DFT results

Within ωB97M-V//ωB97X-D3(BJ), the gas-phase oxidative-addition reaction [Ir(acac)(CO)2] + HBr → [IrH(acac)Br(CO)2] (acac: acetylacetonate) (remark: this method missed its lab check on transition metals' reaction enthalpies; the path may end in a higher isomer of the product) is found to have a molar reaction enthalpy ΔrH at T = 298 K of -66.9 kJ/mol, a reaction Gibbs energy ΔrG at 100 °C and 1 bar of -10.1 kJ/mol, a reaction Gibbs energy ΔrG at 200 °C and 1 bar of 5.7 kJ/mol, a reaction Gibbs energy ΔrG at 300 °C and 1 bar of 21.6 kJ/mol and a reaction Gibbs energy ΔrG at 400 °C and 1 bar of 37.5 kJ/mol.
The band of the O-H stretch of OH bonded to Si (3 modes per cell) at the reacting site before the step O-H* + HfCl4 → O-HfCl3* + HCl on Si0.5Ge0.5(100) decorated with OH on each dimer's Si atom and H on its Ge atom, zigzag along the row (1.2 nm² surface cell) was studied in rev-vdW-DF2 (remark: not checked against measurements; one random arrangement of the alloy), where its per-cell infrared absorption intensity for light polarized normal to the surface equals 38 km/mol.
Within HSE06 ΔSCF on r2SCAN+rVV10 geometries, a C atom (bonded to 3 H and C) of intact adsorbed EtOH on clean Cu2O(111) slab (adsorbate coverage of 0.81 per nm²) (remark: its lab check passed, but had no case like this; another termination may be more stable; the surface is metastable, as it has a lower form; includes a rearrangement of the slab) is found to have a C 1s BE (vs. E_vac of the adsorbate-free surface, one-point calibration to experiment) of 290.42 eV.
Within r²SCAN, oxygen vacancy with incorporated sulfur near the interface between amorphous Al2O3 and the amorphous InGaZnO4 beneath it (within non-crystalline Al2O3, 5.1 Å from interface no. 1) (remark: one site in one model; shallow levels aren't counted; the passivant doesn't stay bonded at the defect; the defect moves or rebonds away from this site; includes a wider rearrangement of the stack; a more oxidized form may be more stable) is found to have a stable charge state at the VBM of amorphous InGaZnO4 of 6 e.
an O vacancy with added H and OH near the interface of nitrided SiO2 on the polar faces of 4H-SiC (nitrided a-SiO2 on 4H-SiC(0001), Si face, interface 1, 0.9 Å into the SiO2) was studied in HISS (remark: one site in one model; a lower structure may be missing; not checked against measurements), where its passivation reaction energy (negative if exothermic) exchanging atoms with H2 molecules and O2 molecules (Fermi level at mid-gap of 4H-SiC) equals -4.86 eV and its passivation reaction energy (negative if exothermic) from H2O (Fermi level at mid-gap of 4H-SiC) equals -2.10 eV.
Within r2SCAN+rVV10, Mn_3/CH3–Si(111) (one CH3 on each top-layer Si atom) (most stable three-dimensional or standing geometry) (remark: the heaped form may be barely stable, or a saddle) is found to have a closest Mn···Mn contact within the cluster of 2.78 angstrom, a shortest distance to a surface H atom of 3.06 angstrom, a sum of the Bader charges of the cluster atoms of 0.08 e, a ms of the cluster (Hirshfeld, net) of 14.8 μ_B and an energy to detach the cluster from the support with its shape held frozen (positive if bound) of 0.29 eV.
the reaction MoCl5* + H* → MoCl4* + HCl* on Mo/Si-terminated tetragonal MoSi2(110) was studied in harmonic transition-state theory on RPBE//rev-vdW-DF2 (remark: the saddle is only one stage's, and another may be higher; DFT didn't follow the whole path), where its log10 k_fwd (s⁻¹ per site, unit coverages) at 200 °C equals -5.7, its log10 k_fwd (s⁻¹ per site, unit coverages) at 300 °C equals -2.4, its log10 k_fwd (s⁻¹ per site, unit coverages) at 400 °C equals -0.1 and its common logarithm of the rate constant of the back reaction in s⁻¹ per site, at 300 °C and unit coverages equals 2.2.
Within r2SCAN+rVV10//rev-vdW-DF2, the reaction Al(C2H5)3* → Al(C2H5)2* + C2H5* on Al-terminated RuAl(100) precovered with 7.4 CO per nm² (supercell area of 1.07 nm²) (remark: the same calculation in rev-vdW-DF2 missed its lab check on clean surfaces' barriers; the layer rearranges into a lower form than its reference; the barrier may be too high, as the path starts above the reactants' lowest state; the surface itself rearranges; the layer rearranges into a higher form than its reference, and a lower one may exist; an earlier saddle may be higher) is found to have an activation barrier relative to the adsorbed reactant of 0.59 eV.
Within RPBE, O at the Se position paired with a vacancy on the Se sublattice (O_Se–V_Se) in 2H-tungsten diselenide (2H polytype, at the measured lattice, charge 0, C3v symmetry, local vibrational mode: the 2nd highest of 2, 2-fold degenerate) is found to have a harmonic frequency ω of 476 1/cm.
Within PBEsol on HSE06 geometries, Os on Hf's site in monoclinic HfO2 (P21/c) (charge -3, spin 1/2, about C1 symmetry, nucleus: O with 1 Os at 2.01 Å and 3 Hf at 2.07 to 2.22 Å, 2.01 Å from the atom with the most spin) (remark: this charge is never the stable one) is found to have an a_iso(¹⁷O) of 1.36 MHz, an anisotropic part b of the ¹⁷O hyperfine interaction (A∥ = a_iso + 2b) of -8.16 MHz and a local spin population from Voronoi analysis of 0.068 electrons.
Interstitial H (charge -1) in a-InGaZnO (In:Ga:Zn = 5:1:3) was studied in r²SCAN (remark: not checked against measurements; a learned potential made the glass; without the cell's charged background, about 0.2 eV higher per unit of positive charge; with the core hole its sign may differ; some sites include a lasting rearrangement of the glass; most sites probably have a lower form), where its average over 24 defect sites of the mean initial-state O 1s core-level binding-energy shift of O atoms within 4 Å of the defect, relative to the same atoms without the defect equals -0.10 eV, its initial-state O 1s core-electron binding energy shift (ΔCEBE) from the same atoms in the defect-free host, averaged over O within 4 Å of the defect, minimum of 24 sites sampled equals -0.27 eV and its initial-state O 1s core-electron binding energy shift (ΔCEBE) from the same atoms in the defect-free host, averaged over O within 4 Å of the defect, maximum of 24 sites sampled equals 0.05 eV.
The reaction S-S + HBr → S-Br + H-S of one molecule with one S-S bond in non-crystalline GeS2 (at one 2.06 Å bond picked as typical, with the attacked S bonded to 2 S, and the leaving S to 1 S and 1 Ge at an angle of 96° to the bond) was studied in transition-state theory on r2SCAN+rVV10 (remark: not checked against measurements; a learned potential made the glass; may be several orders of magnitude too high; no tunnelling or back reaction), where its log10(k/s⁻¹) at 25 °C, with the molecule already next to the bond equals -13.6 and its base-10 logarithm of the per-bond reaction rate in s⁻¹ under equilibrium with the gas phase (p = 1 bar, T = 25 °C) equals -19.5.
A Mo atom (in F6Mo; bonded to 6 F, and to O of the surface) of reacted MoF6 (turned into F6MoO (with O from the slab, on Zn)) on hydroxylated wurtzite ZnO(10-10) slab with surface densities of 3.0 terminal OH, 3.0 bridging OH and 3.0 H2O per nm² (adsorbate coverage of 0.75 per nm²) was studied in HSE06 ΔSCF on r2SCAN+rVV10 geometries (remark: not checked against measurements; other products may be lower; less sure, as electrons probably drifted into a level that the hole pulls down; less sure for a transition metal in a compound), where its Mo 3d5/2 CLS relative to Mo coordinated to 6 F in an isolated MoF6 molecule equals -5.18 eV.
Within HSE06, H at an interstitial site in amorphous In-Al-Zn oxide (In:Al:Zn = 3:1:2 at. ratio) (sample-averaged, EF = CBM, ½H2 reference) (remark: a learned potential made the glass; the activation energy is too high, to judge by measurements on In-Ga-Zn oxides) is found to have an E_form,min + E_mig (long-range), charge +1 of 0.23 eV.
a Ge dangling bond (backed by two Si and one Ge) near the interface of SiO2 on relaxed Si0.5Ge0.5(001) (1.4 Å into the Si0.5Ge0.5 from interface 1, total charge +1, reaction: Ge-H + H on an anion → bare Ge + H2) was studied in HSE06 (remark: one path at one site in one model; this method missed its lab check), where its activation energy for the reverse reaction, Ea,r equals 0.39 eV.
Within HSE06 on r2SCAN geometries, the In vacancy at the P core of the 30° Shockley partial in indium phosphide (F-43m) (Burgers vector 1/6⟨112⟩, line along ⟨110⟩, glide plane (111), core structure: glide set, with its core atoms paired along the line, one defect per 16.7 Å of line) (remark: not checked against measurements; includes the potential of a charged line, which depends on the cell; a neighbour fills the vacancy at the core or in the bulk) is found to have a +1/-1 charge-state transition energy at the dislocation core, referenced to the bulk valence band edge of 0.78 eV.